Calculated properties

Calculations on Pb substituting for Y (site 2 of 2) in hexagonal yttrium indium oxide (YInO3) in P63cm (1/6 substitution) with LDA yield a total spin magnetic moment of the cell of 0.936 Bohr magnetons and a maximum atom-resolved spin moment of 0.209 Bohr magnetons.

Calculations on a neutral Si antisite on the Ti site (11-fold site) in orthorhombic Ti5Ge2Si in Fmmm (32-atom supercell) with r2SCAN yield a mean outward displacement of first-shell atoms from the defect site of 0.003 Å and a maximum displacement of a host atom from its unrelaxed position of 0.195 Å.

With PBEsol, we obtain for orthorhombic TiCoGe in Pnma a density of states within about 0.4 eV of the Fermi energy of 0.769 states/eV per atom, a G_VRH of 85.46 GPa, a Hill Young's modulus E_H of 221.4 GPa, a ν_VRH of 0.295, a longitudinal sound velocity v_l (polycrystalline) of 6.288 km/s and a polycrystalline shear wave velocity of 3.390 km/s.

Calculations on S substituting for Se (next to 3 Mg and 3 Sc) in MgScSe2 in P-3m1 (1 in 18) with r2SCAN+D3(BJ)-ATM+SOC (remark: doubtful: it includes the strain energy of another functional's geometry) yield a ΔE_sub of -0.49 eV.

With r2SCAN+D3(BJ)-ATM, we obtain for the (100) surface of orthorhombic strontium selenite (SrSeO3) in Pnma (t_film = 18.7 Å) an ionisation energy of 5.77 eV.

With HSE06, we obtain for Si substituting for As (site 1 of 2) in orthorhombic ordered AlP0.5As0.5 in C222 (1/12 substitution) a theoretical widest gap in the density of states around E_F of 1.804 eV and a theoretical highest occupied to lowest unoccupied eigenvalue gap of 0.000 eV.

With r2SCAN, we obtain for the (100) surface of Sc2AlSi2 in P4/mbm (13.1 Å film) a density of states within about 0.2 eV of the Fermi energy of 0.439 states/eV per atom.

With HSE12, we obtain for Hf substituting for Ti in rhombohedral Ti2Co3Ni in R-3m (1/8 substitution) a spin polarization P close to the Fermi level of -12.68 %, a total spin magnetic moment of the cell of 9.741 Bohr magnetons and a maximum atom-resolved spin moment of 2.000 Bohr magnetons.

With PBEsol, we obtain for the (110) surface of half-Heusler HfRhAs (t_film = 10.6 Å) a theoretical band gap of 0.00 eV.

Calculations on the (11-20) surface of MgB in R-3m (7.8 Å film) with HISS (remark: doubtful: it includes the strain energy of another functional's geometry) yield a surface energy γ of 1.82 J/m^2.

With HSE06, we obtain for rhombohedral KLiTlSb in R3m a theoretical band gap of 0.61 eV.

Calculations on rhombohedral ordered LuMo0.5W0.5N3 in R3 with PBEsol yield a ΔE_f of -0.99 eV/atom.

With r2SCAN+rVV10, we obtain for tetragonal Nb8Pb in I4/mmm a theoretical band gap of 0.00 eV.

Calculations on the (11-20) surface of Mg4Pt2GaSi in P-6m2 (6.5 Å film) with HSE06 yield a theoretical band gap of 0.00 eV.

Calculations on V substituting for Mo (site 3 of 3) in HfMoN2 in P312 (1 in 9) with HSE06 yield a ΔE_sub of -0.84 eV.

With HISS+SOC, we obtain for monoclinic ordered InP0.5Sb0.5 in Cm a theoretical minimum direct band gap of 0.658 eV and a hole eff. mass (directional harmonic avg.) of 0.102 m0.

With r2SCAN+SOC, we obtain for cubic Zr4Bi3 in I-43d a density of states within about 0.4 eV of the Fermi energy of 0.737 states/eV per atom.

Calculations on a neutral interstitial F atom in rhombohedral CrMn3S6 in R-3 (30-atom supercell) with LDA+U yield a density of states within about 0.4 eV of the Fermi energy of 0.343 states/eV per atom, a spin polarization P close to the Fermi level of 79.38 %, a total spin magnetic moment of the cell of 26.02 Bohr magnetons and a maximum atom-resolved spin moment of 3.965 Bohr magnetons.

With HSE06+D3(BJ), we obtain for Pb substituting for In (site 1 of 2) in rhombohedral In3Te4 in R-3m (1/12 substitution) (remark: doubtful: it includes the strain energy of another functional's geometry) a ΔE_sub of 0.22 eV.

Calculations on tetragonal SrFeB in P4/nmm with optB88-vdW yield a theoretical band gap of 0.00 eV.

With r2SCAN+rVV10, we obtain for a neutral Al-site vacancy (site 1 of 9) in trigonal Pt5NiAl9 in P3m1 (45-atom supercell) a density of states within about 0.4 eV of the Fermi energy of 0.227 states/eV per atom.

With SevenNet-0 (machine-learned potential), we obtain for rhombohedral ScInSe2 in R3m a c44 of 11.34 GPa, a ν_VRH of 0.323, a longitudinal sound velocity v_l (polycrystalline) of 3.358 km/s, a polycrystalline shear wave velocity of 1.718 km/s and an elastic Debye temperature θ_D of 192.7 K.

With PBEsol, we obtain for orthorhombic Ag2SnTiS4 in Pmn21 (remark: without LO-TO splitting) a highest optical phonon frequency at Γ of 428 cm⁻¹.

With r2SCAN+rVV10, we obtain for a sheet of Ge2ZrF8 in C2/m (3 layers) a theoretical minimum direct band gap of 4.829 eV.

Calculations on Te substituting for Cl (site 1 of 3) in monoclinic tungsten tetrachloride (WCl4) in C2/m (1/24 substitution) with HSE06 yield a theoretical highest occupied to lowest unoccupied eigenvalue gap of 0.943 eV, a total spin magnetic moment of the cell of 1 Bohr magnetons and a maximum atom-resolved spin moment of 0.326 Bohr magnetons.

With r2SCAN, we obtain for BiSb3Te3S3 in Pm an electron band mass of 0.21 m0.

With MGGAC, we obtain for a (10-11)-oriented film of Ti3In2 (t_film ≈ 8 Å, surface ∥ parent {411}_cubic, outermost In → Al) (remark: doubtful) an electron work function of 4.24 eV.

With r2SCAN+SOC, we obtain for the (110) surface of tetragonal Sc5RhPd4 in P4/mmm (t_film = 9.2 Å) an electron work function of 3.69 eV.

Calculations on orthorhombic Ta4VNi in Amm2 with r2SCAN-L (remark: doubtful: it includes the strain energy of another functional's geometry) yield a ΔE_mix vs. Cmmm V5Ni and Cmmm Ta5Ni of 2.441 meV/atom.

Calculations on Cu substituting for Pd (site 4 of 4) in tetragonal YTi2Pd9 in P4/mmm (1/18 substitution) with PBEsol yield a ΔE_sub of 0.70 eV.

Calculations on the (010) surface of CdHg4S5 in Cm (8.3 Å film) with HSEsol yield an electron affinity χ of 4.55 eV.

With HSE06, we obtain for Ca substituting for Mg in NaMgSb in P4/nmm (1 in 16) a theoretical widest gap in the density of states around E_F of 1.595 eV and a theoretical highest occupied to lowest unoccupied eigenvalue gap of 1.595 eV.